Computed values

Crystal & Space group & System & Method & Remark & Result \\
\hline
α-Al$_{2}$O$_{3}$ & - & C–Y complex (C$_{\mathrm{O}}$–Y$_{\mathrm{Al}}$), defect charge +3, C1 point symmetry & RPBE at r²SCAN's lattice & - & mean distance from C to 2 O neighbours (for the defect's C) 1.427 Å \\
monoclinic ZrO$_{2}$ & P2$_{1}$/c & Ti–O complex (Ti$_{\mathrm{Zr}}$–O$_{\mathrm{i}}$), charge +1, spin 1/2, about C1 symmetry, nucleus: Zr with 8 O at 2.10 to 2.37 Å, 2.2 Å from the atom with the most spin & HSE06 & the isotropic part is numerically unsure by about 3 MHz; the isotropic part lacks core polarization & principal ⁹¹Zr hyperfine value (smallest in size) 8.92 MHz; principal ⁹¹Zr hyperfine value (middle in size) 9.54 MHz; principal ⁹¹Zr hyperfine value (largest in size) 9.85 MHz \\